Rb2AgBiCl6 (space group P4/mmm) | PET-MAD-S 1.6 (machine-learned potential) | enthalpy of formation: -1.49 eV/atom
Ni2OSBr2 (space group Pmm2) | revTPSS (remark: doubtful: it includes the strain energy of another functional's geometry) | enthalpy of formation: -0.33 eV/atom
Ba2ZrHfO6 (space group P4/mmm) | MACE-MPA-0 (machine-learned potential) | enthalpy of formation: -3.45 eV/atom
rhombohedral Al4InN5 (space group R-3m, rhombohedral) | r²SCAN | enthalpy of formation: -1.04 eV/atom
orthorhombic HfTi7N4 (space group Imm2, orthorhombic) | PET-OMAD-S (machine-learned potential) | enthalpy of formation: -1.46 eV/atom
orthorhombic TiW2CN2 (space group Amm2, orthorhombic) | GGA-PBE (remark: doubtful: it includes the strain energy of another functional's geometry) | enthalpy of formation: -0.51 eV/atom
trigonal NbTiS3Se (space group P3m1, trigonal) | rev-vdW-DF2 (remark: doubtful: it includes the strain energy of another functional's geometry) | enthalpy of formation: -1.20 eV/atom
monoclinic NbSiC2 (space group Pm, monoclinic) | PET-MAD-S 1.6 (machine-learned potential) | enthalpy of formation: -0.04 eV/atom